{"formula": "gaseous RhFCl2", "case": "name: dichlorofluororhodium", "xc": "B2GP-PLYP-D3(BJ)//ωB97X-D3(BJ)", "remark": "not checked against measurements; a ground state's spin is unsure", "adiabatic ionisation energy [eV]": 10.13}
{"formula": "gaseous CF3CHOH", "xc": "ωB97M-V//ωB97X-D3(BJ)", "remark": "not checked against measurements", "adiabatic ionisation energy [eV]": 8.16}
{"formula": "gaseous In(NMe2)2", "case": "name: bis(dimethylamido)indium", "xc": "B2GP-PLYP-D3(BJ)//ωB97X-D3(BJ)", "remark": "not checked against measurements; a ground state's spin is unsure", "adiabatic ionisation energy [eV]": 6.33}
{"formula": "gaseous GaF", "case": "name: gallium monofluoride", "xc": "CCSD(T)//ωB97X-D3(BJ)", "remark": "not checked against measurements", "adiabatic ionisation energy [eV]": 10.62}
{"formula": "gaseous RhOI", "case": "name: iodooxorhodium", "xc": "r2SCAN-D4//ωB97X-D3(BJ)", "remark": "not checked against measurements; a ground state's spin is unsure", "adiabatic ionisation energy [eV]": 8.92}
{"formula": "gaseous CHF2I", "case": "name: difluoroiodomethane", "xc": "r2SCAN-D4//ωB97X-D3(BJ)", "adiabatic ionisation energy [eV]": 9.75}
{"formula": "gaseous CI3", "case": "name: triiodomethyl radical", "xc": "ωB97M-V//ωB97X-D3(BJ)", "adiabatic ionisation energy [eV]": 7.53}
{"formula": "gaseous ZrFCl3", "case": "name: trichlorofluorozirconium", "xc": "PBE0-D3(BJ)//ωB97X-D3(BJ)", "remark": "not checked against measurements", "adiabatic ionisation energy [eV]": 11.18, "vertical electron affinity [eV]": 0.73, "adiabatic EA [eV]": 1.36, "vertical detachment energy of the anion [eV]": 2.20}
{"formula": "gaseous SiH3F", "case": "name: fluorosilane", "xc": "ωB97M-V//ωB97X-D3(BJ)", "remark": "not checked against measurements", "IE_ad (cation made up of loosely associated fragments) [eV]": 11.08}
{"formula": "gaseous PMePh", "case": "name: methyl(phenyl)phosphorus", "xc": "ωB97M-V//ωB97X-D3(BJ)", "remark": "not checked against measurements", "adiabatic ionisation energy [eV]": 7.12}
{"formula": "gaseous Si(CH2SiMe3)(OMe)2", "case": "name: dimethoxo(trimethylsilylmethyl)silicon", "xc": "ωB97M-V//ωB97X-D3(BJ)", "remark": "not checked against measurements", "adiabatic ionisation energy [eV]": 5.42}
{"formula": "gaseous ReO3Cl", "case": "name: chlorotrioxorhenium", "xc": "B2GP-PLYP-D3(BJ)//ωB97X-D3(BJ)", "remark": "not checked against measurements", "adiabatic ionisation energy [eV]": 12.07, "vertical electron affinity [eV]": 1.12, "adiabatic EA [eV]": 1.68, "vertical detachment energy of the anion [eV]": 2.09}
{"formula": "gaseous CH3CF2", "case": "name: 1,1-difluoroethyl radical", "xc": "ωB97M-V//ωB97X-D3(BJ)", "adiabatic ionisation energy [eV]": 7.62, "adiabatic EA [eV]": 0.76}
{"formula": "gaseous PCl2(NEtMe)", "case": "name: dichloro(ethylmethylamino)phosphine", "xc": "PBE0-D3(BJ)//ωB97X-D3(BJ)", "remark": "not checked against measurements; the ion is at best metastable", "adiabatic ionisation energy [eV]": 8.33}
{"formula": "gaseous RuF(CO)", "case": "name: carbonylfluororuthenium", "xc": "r2SCAN-D4//ωB97X-D3(BJ)", "remark": "not checked against measurements; a ground state's spin is unsure", "adiabatic ionisation energy [eV]": 8.79}
{"formula": "gaseous BMeCl", "case": "name: chloro(methyl)boron", "xc": "ωB97M-V//ωB97X-D3(BJ)", "adiabatic ionisation energy [eV]": 6.53}
{"formula": "gaseous CF3OCHF", "xc": "ωB97M-V//ωB97X-D3(BJ)", "remark": "not checked against measurements", "adiabatic ionisation energy [eV]": 7.79}
{"formula": "gaseous C8H7 (SMILES [CH]=Cc1ccccc1)", "xc": "ωB97M-V//ωB97X-D3(BJ)", "remark": "not checked against measurements", "IE_ad (rearranged cation structure) [eV]": 6.26}
{"formula": "gaseous GaI", "case": "name: gallium monoiodide", "xc": "ωB97M-V//ωB97X-D3(BJ)", "remark": "not checked against measurements; the ion may have a lower form", "adiabatic ionisation energy [eV]": 9.08}
{"formula": "gaseous Ti(NMe2)2(OH)2", "case": "name: bis(dimethylamido)dihydroxotitanium", "xc": "B2GP-PLYP-D3(BJ)//ωB97X-D3(BJ)", "remark": "not checked against measurements; spin-contaminated", "adiabatic ionisation energy [eV]": 7.11}
{"formula": "gaseous GaEt3", "case": "name: triethylgallium (TEGa)", "xc": "PBE0-D3(BJ)//ωB97X-D3(BJ)", "remark": "not checked against measurements", "adiabatic ionisation energy [eV]": 7.77}
{"formula": "gaseous BBrI", "case": "name: bromoiodoboron", "xc": "B2GP-PLYP-D3(BJ)//ωB97X-D3(BJ)", "adiabatic ionisation energy [eV]": 6.87}
{"formula": "gaseous CHF2CHF", "case": "name: 1,2,2-trifluoroethyl radical", "xc": "CCSD(T)//ωB97X-D3(BJ)", "adiabatic ionisation energy [eV]": 9.26}
{"formula": "gaseous SiH3OO", "case": "name: silylperoxyl radical", "xc": "B2GP-PLYP-D3(BJ)//ωB97X-D3(BJ)", "remark": "the ion is at best metastable", "adiabatic ionisation energy [eV]": 9.37}
{"formula": "gaseous TeCl(NEtMe)", "case": "name: chloro(ethylmethylamido)tellurium", "xc": "B2GP-PLYP-D3(BJ)//ωB97X-D3(BJ)", "remark": "not checked against measurements; the ion is at best metastable", "adiabatic ionisation energy [eV]": 7.70}
{"formula": "gaseous AsH2I", "case": "name: iodoarsine", "xc": "ωB97M-V//ωB97X-D3(BJ)", "remark": "not checked against measurements; the ion may have a lower form", "adiabatic ionisation energy [eV]": 9.32}
{"formula": "gaseous CHF2CN", "case": "name: difluoroacetonitrile", "xc": "r2SCAN-D4//ωB97X-D3(BJ)", "adiabatic ionisation energy [eV]": 12.56}
{"formula": "gaseous GeF3(NCMe)", "case": "name: (acetonitrile)trifluorogermanium", "xc": "ωB97M-V//ωB97X-D3(BJ)", "remark": "not checked against measurements", "adiabatic ionisation energy [eV]": 6.81}
{"formula": "gaseous EtCp", "case": "name: ethylcyclopentadienyl radical", "xc": "r2SCAN-D4//ωB97X-D3(BJ)", "remark": "a ground state's spin is unsure", "adiabatic ionisation energy [eV]": 7.76}
{"formula": "gaseous CCl3I", "case": "name: trichloroiodomethane", "xc": "CCSD(T)//ωB97X-D3(BJ)", "remark": "not checked against measurements", "IE_ad (cation made up of loosely associated fragments) [eV]": 9.46, "vertical electron affinity [eV]": 0.61, "adiabatic EA [eV]": 1.69, "vertical detachment energy of the anion [eV]": 2.64}
{"formula": "gaseous MoCl4(OMe2)", "case": "name: tetrachloro(dimethyl ether)molybdenum", "xc": "ωB97M-V//ωB97X-D3(BJ)", "remark": "not checked against measurements", "adiabatic ionisation energy [eV]": 8.38}
{"formula": "gaseous MoCl3Br2", "case": "name: dibromotrichloromolybdenum", "xc": "B2GP-PLYP-D3(BJ)//ωB97X-D3(BJ)", "remark": "not checked against measurements; a ground state's spin is unsure", "adiabatic ionisation energy [eV]": 8.65}